Computed values

the aqueous cleavage of the Si-N bond of Si(NH2)3-NH2 (a cluster model of silicon nitride) by HF2⁻ with NH4⁺ (3 further explicit waters, etchant at 1 mol/L, its parts already together, associative path) was studied in r²SCAN-D4/SMD//B3LYP-D4 (remark: this method missed its lab check; the change with temperature is unreliable; ωB97M-V's Si-N barriers are far below those from measured etch rates), where its common logarithm of the transition-state theory (TST) rate per bond per second with 1 molar pre-associated etchant at 80 °C equals 8.7. Within r²SCAN-D4/SMD//B3LYP-D4, the aqueous cleavage of the Si-N bond of Si(NHSiH3)(NH2)2-NH2 (a cluster model of silicon nitride) by OH⁻ (3 further explicit waters, etchant at 1 mol/L, associative path) (remark: this method missed its lab check; the change with temperature is unreliable; ωB97M-V's Si-N barriers are far below those from measured etch rates) is found to have a log10(k_Eyring/s⁻¹) per bond at 80 °C with 1 mol/L etchant of 2.6. Si–Si scission by HF2⁻(aq) at SiH-Si in a Si(111) cluster model (corner site, H-terminated Si10 cage) (3 additional explicit water molecules, 1 M etchant, associative mechanism) was studied in PBE0-D3(BJ)/SMD//B3LYP-D4 (remark: this method missed its lab check; the change with temperature is unreliable; a lower path may exist), where its log10(k_Eyring/s⁻¹) per bond at 80 °C with 1 mol/L etchant equals -7.4. Si–H bond rupture in aqueous medium with F⁻ as the etching species (SiGe represented by the cluster Si(GeH3)(SiH3)(OH)–H) (3 additional explicit water molecules, 1 M etchant, associative mechanism) was studied in r²SCAN-D4/SMD//B3LYP-D4 (remark: this method missed its lab check; the change with temperature is unreliable), where its log10(k_Eyring/s⁻¹) per bond at 80 °C with 1 mol/L etchant equals 0.6. NH3-assisted hydrolysis of the W–O bond in the WO3 cluster model WO2(OH)-OWO2OH in aqueous solution (hydrolysis reaction, 3 additional explicit waters, etchant concentration 1 mol/L) was studied in ωB97M-V/C-PCM//B3LYP-D4 (remark: this method missed its lab check; the change with temperature is unreliable; the metal has fewer neighbors than in many solids, so may react far more easily than its film; the metal may hold too few waters; ωB97M-V's barriers on metals are below measured ones; forms with a further bridge, which can be much lower, were left out), where its log10(k_Eyring/s⁻¹) per bond at 80 °C with 1 mol/L etchant equals 3.7. the aqueous cleavage of the Ge-Si bond of GeH(GeH3)2-SiH3 (a cluster model of SiGe) by HF2⁻ (3 further explicit waters, etchant at 1 mol/L, direct path with no adduct) was studied in PBE0-D3(BJ)/SMD//B3LYP-D4 (remark: this method missed its lab check; the change with temperature is unreliable; ωB97M-V's barriers for Ge and SiGe are far above those from measured etch rates), where its log10(k_Eyring/s⁻¹) per bond at 80 °C with 1 mol/L etchant equals -15.7. the aqueous cleavage of the Ge-Ge bond of Ge(GeH3)F2-GeH3 (a cluster model of germanium) by F⁻ (3 further explicit waters, etchant at 1 mol/L, associative path) was studied in LC-ωPBE-D3(BJ)/SMD//B3LYP-D4 (remark: this method missed its lab check; the change with temperature is unreliable; B3LYP-D4 and ωB97M-V disagree, so the saddle may be misplaced; ωB97M-V's barriers for Ge and SiGe are far above those from measured etch rates), where its log10(k_Eyring/s⁻¹) per bond at 80 °C with 1 mol/L etchant equals -10.7. the hydrolytic cleavage of the Si-Si bond of SiH2(OH)-SiH3 in liquid water (cluster model for Si) (in neat water with 3 additional explicit waters, direct route without adduct formation) was studied in DLPNO-CCSD(T)/CBS//B3LYP-D4 plus ωB97M-V/SMD solvation (remark: this method missed its lab check; the change with temperature is unreliable), where its base-10 logarithm of the per-bond Eyring rate (s⁻¹) in neat water at 80 °C equals -5.2 and its base-10 logarithm of the per-bond Eyring rate (s⁻¹) in neat water at 160 °C equals -3.3. Within ωB97M-V/C-PCM//B3LYP-D4, aqueous Si-O scission with OH⁻ as the etching species (Si(OH)2F-OSiH3 cluster for SiO2) (no further explicit waters, etchant at 1 mol/L, associative path) (remark: this method missed its lab check; the change with temperature is unreliable; with so few waters the separated reactants lie too high, so the etchant seems too reactive) is found to have a log10(k_Eyring/s⁻¹) per bond at 80 °C with 1 mol/L etchant of 5.5. the cleavage of the Ge–Si bond by aqueous F⁻ in the GeH2(OH)-SiH3 cluster model of SiGe (3 additional explicit water molecules, 1 M etchant, associative mechanism) was studied in ωB97M-V/C-PCM//B3LYP-D4 (remark: this method missed its lab check; the change with temperature is unreliable; ωB97M-V's barriers for Ge and SiGe are far above those from measured etch rates), where its log10(k_Eyring/s⁻¹) per bond at 80 °C with 1 mol/L etchant equals -7.3. the aqueous cleavage of the Si-N bond of Si(NH2)3-NH2 (a cluster model of silicon nitride) by water (helped by NH4⁺) (3 additional explicit water molecules, 1 M etchant, associative mechanism) was studied in PBE0-D3(BJ)/SMD//B3LYP-D4 (remark: this method missed its lab check; the change with temperature is unreliable; ωB97M-V's Si-N barriers are far below those from measured etch rates), where its log10(k_Eyring/s⁻¹) per bond at 80 °C with 1 mol/L etchant equals 5.8. Within LC-ωPBE-D3(BJ)/SMD//B3LYP-D4, the aqueous cleavage of the Si-Si bond of Si(SiH3)3-SiH3 (a cluster model of silicon) by OH⁻ (3 further explicit waters, etchant at 1 mol/L, direct path with no adduct) (remark: this method missed its lab check; the change with temperature is unreliable) is found to have a log10(k_Eyring/s⁻¹) per bond at 80 °C with 1 mol/L etchant of 0.0. Within ωB97M-V/C-PCM//B3LYP-D4, the aqueous cleavage of the Ge-Sn bond of GeH2(OH)-SnH3 (a cluster model of GeSn) by F⁻ (3 further explicit waters, etchant at 1 mol/L, direct path with no adduct) (remark: this method missed its lab check; the change with temperature is unreliable) is found to have a log10(k_Eyring/s⁻¹) per bond at 80 °C with 1 mol/L etchant of -5.3. the aqueous cleavage of the Si-O bond of SiF3-OSi(OH)3 (a cluster model of SiO2) by HCl (3 further explicit waters, etchant at 1 mol/L, its parts already together, associative path) was studied in PBE0-D3(BJ)/SMD//B3LYP-D4 (remark: this method missed its lab check; the change with temperature is unreliable), where its common logarithm of the transition-state theory (TST) rate per bond per second with 1 molar pre-associated etchant at 80 °C equals -0.3. the aqueous cleavage of the Si-C bond of Si(OH)F2-CH2SiH3 (a cluster model of SiC or SiCO) by acid hydrolysis with H3O⁺ (3 further explicit waters, etchant at 1 mol/L, associative path) was studied in LC-ωPBE-D3(BJ)/SMD//B3LYP-D4 (remark: this method missed its lab check; the change with temperature is unreliable; probably too high, as the hydronium must stay beside the bond), where its log10(k_Eyring/s⁻¹) per bond at 80 °C with 1 mol/L etchant equals -16.6 and its log10(k_Eyring/s⁻¹) per bond at 160 °C with 1 mol/L etchant equals -13.2. the aqueous cleavage of the Si-O bond of Si(CH3)3-OSi(OH)3 (a cluster model of a silylated oxide or low-k film) by OH⁻ with N(CH3)4⁺ (explicit solvation by 3 extra waters, 1 molar etchant in preassociated form, associative channel) was studied in PBE0-D3(BJ)/SMD//B3LYP-D4 (remark: this method missed its lab check; the change with temperature is unreliable), where its common logarithm of the transition-state theory (TST) rate per bond per second with 1 molar pre-associated etchant at 80 °C equals -0.7. Within ωB97M-V/C-PCM//B3LYP-D4, the aqueous reaction between the OH⁻ anion and SiH(SiH3)2-H (a cluster analogue of silicon) that breaks the Si–H bond (2 additional explicit water molecules, 1 M etchant, associative mechanism) (remark: this method missed its lab check; the change with temperature is unreliable; rough, as its top isn't a saddle) is found to have a log10(k_Eyring/s⁻¹) per bond at 80 °C with 1 mol/L etchant of 4.1. the reaction of H3PO4 with GeF3–OSiH3 (model compound for oxidized SiGe) that cleaves the Ge–O linkage in aqueous solution (3 additional explicit water molecules, 1 M etchant, associative mechanism) was studied in LC-ωPBE-D3(BJ)/SMD//B3LYP-D4 (remark: this method missed its lab check; the change with temperature is unreliable), where its log10(k_Eyring/s⁻¹) per bond at 80 °C with 1 mol/L etchant equals 5.1 and its log10(k_Eyring/s⁻¹) per bond at 160 °C with 1 mol/L etchant equals 5.4. the aqueous Si(OH)2F-OSiH3 + HF reaction (Si–O cleavage, SiO2 cluster model) (3 additional explicit water molecules, 1 M etchant, associative mechanism) was studied in DLPNO-CCSD(T)/CBS//B3LYP-D4 plus ωB97M-V/SMD solvation (remark: this method missed its lab check; the change with temperature is unreliable), where its log10(k_Eyring/s⁻¹) per bond at 80 °C with 1 mol/L etchant equals 3.6. the cleavage of the silicon–chlorine bond by aqueous F⁻ on a halogen-etched silicon surface modeled as a SiH(SiH3)2–Cl cluster (3 additional explicit water molecules, 1 M etchant, associative mechanism) was studied in PBE0-D3(BJ)/SMD//B3LYP-D4 (remark: this method missed its lab check; the change with temperature is unreliable; rough, as its top isn't a saddle), where its log10(k_Eyring/s⁻¹) per bond at 80 °C with 1 mol/L etchant equals 5.8. Within ωB97M-V/C-PCM//B3LYP-D4, the aqueous cleavage of the Si-N bond of SiH3-NHSiH3 (a cluster model of hydrogen-rich nitride or polysilazane) by F⁻ (3 additional explicit water molecules, 1 M etchant, associative mechanism) (remark: this method missed its lab check; the change with temperature is unreliable; rough, as its top isn't a saddle; ωB97M-V's Si-N barriers are far below those from measured etch rates) is found to have a log10(k_Eyring/s⁻¹) per bond at 80 °C with 1 mol/L etchant of 0.2. Within ωB97M-V/C-PCM//B3LYP-D4, the aqueous cleavage of the Si-H bond of SiH-H on an edge of a ten-atom cage cut from silicon and capped with H, as on a (100) face (a cluster model of silicon) by HF (3 further explicit waters, etchant at 1 mol/L, associative path) (remark: this method missed its lab check; the change with temperature is unreliable) is found to have a log10(k_Eyring/s⁻¹) per bond at 80 °C with 1 mol/L etchant of -3.0. Within ωB97M-V/C-PCM//B3LYP-D4, the aqueous oxidation of the Si-Si bond of Si(SiH3)2(OH)-SiH3 (a cluster model of silicon) by peracetic acid (3 further explicit waters, etchant at 1 mol/L, multistep oxidation) (remark: this method missed its lab check; the change with temperature is unreliable) is found to have a log10(k_Eyring/s⁻¹) per bond at 80 °C with 1 mol/L etchant of -2.8. the aqueous cleavage of the Si-O bond of Si(OSi(OH)3)2(OH)-OSi(OH)3 (a cluster model of SiO2) by water (3 further explicit waters, in pure water, associative path) was studied in LC-ωPBE-D3(BJ)/SMD//B3LYP-D4 (remark: this method missed its lab check; the change with temperature is unreliable), where its base-10 logarithm of the per-bond Eyring rate (s⁻¹) in neat water at 80 °C equals -0.9 and its base-10 logarithm of the per-bond Eyring rate (s⁻¹) in neat water at 160 °C equals -0.4.